According to DFT (r2SCAN), Cu2Au6Al (No. 136) has a mean Cu Bader volume of 11.1 Å³, a mean Au Bader volume of 19.1 Å³ and a mean Al Bader volume of 5.5 Å³.
According to DFT (r2SCAN), La2VRh3As4 (P-4m2) has a mean La Bader volume of 21.2 Å³, a mean V Bader volume of 12.8 Å³, a mean Rh Bader volume of 19.0 Å³ and a mean As Bader volume of 19.4 Å³.
At the r²SCAN+U+rVV10 level, FrCoCl3 (P63/mmc) shows a mean Fr Bader volume of 39.9 Å³, a mean Co Bader volume of 10.4 Å³ and a mean Cl Bader volume of 28.7 Å³.
According to r²SCAN+rVV10, C4H4Al2Br6N2 (P21/c) has a mean Al Bader volume of 5.0 Å³, a mean C Bader volume of 10.4 Å³, a mean N Bader volume of 13.8 Å³, a mean H Bader volume of 5.6 Å³ and a mean Br Bader volume of 42.1 Å³.
According to DFT (r2SCAN), Sc6Sn2Ge (No. 189) has a mean Sc Bader volume of 14.4 Å³, a mean Sn Bader volume of 41.5 Å³ and a mean Ge Bader volume of 36.0 Å³.
At the r²SCAN+rVV10 level, RaYAgTe3 (Cmcm) shows a mean Ag Bader volume of 22.2 Å³, a mean Ra Bader volume of 32.2 Å³, a mean Y Bader volume of 16.5 Å³ and a mean Te Bader volume of 42.5 Å³.
According to DFT (r2SCAN), Sc5SbSe5 (No. 12) has a mean Sc Bader volume of 11.3 Å³, a mean Sb Bader volume of 35.1 Å³ and a mean Se Bader volume of 32.2 Å³.
At the r²SCAN+rVV10 level, In5Sn2Bi5 (No. 12) shows a mean In Bader volume of 26.3 Å³, a mean Sn Bader volume of 27.8 Å³ and a mean Bi Bader volume of 31.8 Å³.